Simulation summary

According to rVV10, SnSi$_2$O$_6$ in C2, No. 5 has a formation energy from the elements of -2.39 eV/atom.
According to GGA-PBEsol, Ga$_5$NP$_2$As$_2$ in R3m, No. 160 has a formation energy from the elements of -0.22 eV/atom.
At the LDA level, Zn$_4$CdS$_5$ in R3m, No. 160 (remark: doubtful: it includes the strain energy of another functional's geometry) shows a formation energy from the elements of -0.86 eV/atom.
According to PET-OMAD-S (machine-learned potential), SbIn$_2$As$_3$ in P$\bar{6}$m2, No. 187 has a formation energy from the elements of 0.04 eV/atom.
At the GGA-PBE level, GaMn in P2$_1$3, No. 198 (remark: doubtful: it includes the strain energy of another functional's geometry) shows a formation energy from the elements of 0.00 eV/atom.
According to r²SCAN, Ni$_2$Hf$_2$GeSi in Pmn2$_1$, No. 31 (remark: doubtful: it includes the strain energy of another functional's geometry) has a formation energy from the elements of -0.83 eV/atom.
At the PBE+D3(BJ) level, CdSb$_2$ in Pna2$_1$, No. 33 (remark: doubtful: it includes the strain energy of another functional's geometry) shows a formation energy from the elements of 0.11 eV/atom.
At the GGA-PBEsol level, In$_2$V$_3$N in P4$_1$32, No. 213 shows a formation energy from the elements of -0.22 eV/atom.
At the GGA-PBE level, ZrHfLaKO$_6$ in F$\bar{4}$3m, No. 216 (remark: doubtful: it includes the strain energy of another functional's geometry) shows a formation energy from the elements of -3.15 eV/atom.
According to LDA, ZrGe$_2$SiO$_8$ in Cmm2, No. 35 has a formation energy from the elements of -2.60 eV/atom.
According to LDA, Hf$_2$CN in Cm, No. 8 (remark: doubtful: it includes the strain energy of another functional's geometry) has a formation energy from the elements of -1.65 eV/atom.
At the GGA-PBEsol level, PbZrGeSiO$_8$ in P2, No. 3 shows a formation energy from the elements of -2.08 eV/atom.
According to GGA-PBEsol, HgTe$_5$ in Pmna, No. 53 has a formation energy from the elements of 0.10 eV/atom.
At the r2SCAN+rVV10 level, Pb2TeSe in P4/mmm shows a formation energy from the elements of -0.56 eV/atom.
At the vdW-DF level, La2YScO6 in P3m1 (remark: doubtful: it includes the strain energy of another functional's geometry) shows a formation energy from the elements of -3.64 eV/atom.
At the GGA-PBEsol level, Sc$_4$GaN$_5$ in R$\bar{3}$m, No. 166 shows a formation energy from the elements of -1.70 eV/atom.
At the vdW-DF level, Cu$_3$BrI$_2$ in Cc, No. 9 shows a formation energy from the elements of -0.48 eV/atom.
At the GGA-PBEsol level, NiTi$_7$Si$_8$ in Pm, No. 6 shows a formation energy from the elements of -0.72 eV/atom.
According to LDA, CdKCsSe$_2$ in P$\bar{4}$m2, No. 115 has a formation energy from the elements of -0.66 eV/atom.
At the rSCAN level, AgIrMoW in Pmm2, No. 25 (remark: doubtful: it includes the strain energy of another functional's geometry) shows a formation energy from the elements of 0.22 eV/atom.
According to GGA-PBE, InGa4As4Sb in R3m (remark: doubtful: it includes the strain energy of another functional's geometry) has a formation energy from the elements of -0.25 eV/atom.
At the revTPSS level, OsPbPAs in P3m1, No. 156 (remark: doubtful: it includes the strain energy of another functional's geometry) shows a formation energy from the elements of 0.35 eV/atom.
At the GGA-PBE level, PtIrSi$_2$ in Pmn2$_1$, No. 31 shows a formation energy from the elements of -0.70 eV/atom.
According to PBE+D3(BJ), SnSeTe in R3m, No. 160 has a formation energy from the elements of -0.11 eV/atom.